the reaction Hf(HBr)(NH)Br3* → Hf(NH)Br3* + HBr* on Hf/N-terminated HfN(100)
functional: r2SCAN+rVV10//rev-vdW-DF2
remark: the same calculation in rev-vdW-DF2 missed its lab check; freeing the products takes more than this barrier; only an estimate, as no saddle converged; a reactant or product has no intact minimum
activation energy (E_a) relative to the adsorbed reactant state: 0.32 eV

reaction Al(hfac)I2* → Al(hfac)I* + I* on Al/Cu-terminated θ-CuAl2(101), hfac: hexafluoroacetylacetonate
functional: optB88-vdW//rev-vdW-DF2
remark: the same calculation in rev-vdW-DF2 missed its lab check
activation energy (E_a) relative to the adsorbed reactant state: 0.11 eV
apparent activation barrier, referenced to the gas-phase reactant: -1.95 eV

bond-breaking step that turns adsorbed SiCl3 into adsorbed SiCl2 plus chlorine adatom on Si/Ti-terminated Ti5Si3(0001)
functional: r2SCAN+rVV10//rev-vdW-DF2
remark: the same calculation in rev-vdW-DF2 missed its lab check; run without spin, with rev-vdW-DF2's change with spin added; the program warned about an electronic state; the barrier may be too low, as DFT didn't follow the whole path
activation energy (E_a) relative to the adsorbed reactant state: 0.80 eV

reaction Zr(CH3)2(Cp)* → Zr(CH3)(Cp)* + CH3* on Al-terminated D023-ZrAl3(110)
functional: optB88-vdW//rev-vdW-DF2
remark: the same calculation in rev-vdW-DF2 missed its lab check
activation energy (E_a) relative to the adsorbed reactant state: 0.26 eV

RuOF4* → RuF4* + O* on Ru(0001) precovered with 5.9 CH3/nm², A = 1.02 nm²
functional: optB88-vdW//rev-vdW-DF2
remark: the same calculation in rev-vdW-DF2 missed its lab check on clean surfaces' barriers
activation energy (E_a) relative to the adsorbed reactant state: 0.17 eV
difference in gas-referenced transition-state energy between the covered and clean surfaces (covered − clean): 0.15 eV

MoCl4* → MoCl3* + Cl* on Mo(321) precovered with 12.6 NH/nm², A = 1.11 nm²
functional: r2SCAN+rVV10//rev-vdW-DF2
remark: the same calculation in rev-vdW-DF2 missed its lab check on clean surfaces' barriers; it may split as it lands
activation energy (E_a) relative to the adsorbed reactant state: 1.15 eV

adsorbed SiH3N(CH3)2 → adsorbed SiH2N(CH3)2 + adsorbed H on Co/Si-terminated CoSi(100) bearing 2.6 acac ligands per nm², 1.56 nm² cell, acac: acetylacetonate
functional: r2SCAN+rVV10//rev-vdW-DF2
remark: the same calculation in rev-vdW-DF2 missed its lab check on clean surfaces' barriers; it may split as it lands; the energy of spin polarization is rev-vdW-DF2's; the slab's lower magnetic state isn't used; the top lies below the separated reactants or products
activation energy (E_a) relative to the adsorbed reactant state: -0.08 eV

reaction Ti(C6H6)2* → Ti(cyclo[CCHCHCHCHCH])(C6H6)* + H* on Si-terminated C54-TiSi2(111) precovered with 8.8 Si per nm², A = 1.82 nm²
functional: r2SCAN+rVV10//rev-vdW-DF2
remark: the same calculation in rev-vdW-DF2 missed its lab check on clean surfaces' barriers; the search may have missed a lower arrangement of the layer
activation energy (E_a) relative to the adsorbed reactant state: 1.27 eV
apparent activation barrier, referenced to the gas-phase reactant: -0.98 eV
difference in gas-referenced transition-state energy between the covered and clean surfaces (covered − clean): -0.43 eV